Simulation summary

Mg2C3 (C2/m); DFT (r2SCAN); volume 10.8 Å³/atom
rhombohedral Cs1 La1 S2 (R3̄m); MACE-MPA-0 (machine-learned potential); volume 33.2 Å³/atom
ZnCdSb2P2 (Pm), 1 + 1 superlattice; PET-OMat-S (machine-learned potential); shear modulus (Hill average) 16.76 GPa; Young's modulus (Hill average) 44.53 GPa; Poisson's ratio (Hill average) 0.328; longitudinal speed of sound in a polycrystal 3.348 km/s; transverse speed of sound in a polycrystal 1.693 km/s; elastic Debye temperature 199.1 K
monoclinic Al2 As1 P1 Rb2 (P2/m), superlattice, 1/1 stacking; MS1; electron effective mass 0.44 m_e
MoRuSi (P-6m2); DFT (r2SCAN); volume 13.9 Å³/atom
monoclinic Ga1 Mg1 Zn2 (C2/m); DFT (r2SCAN); density of states within about 0.4 eV of the Fermi level 0.300 states/eV per atom
cubic Ir1 Ni1 Sc2 (Fm3̄m); DFT-PBEsol; calculated band gap 0.00 eV
trigonal S1 Se1 Sn1 (P3̄m1), superlattice, 4/4 stacking; HSE06+D3; volume 25.0 Å³/atom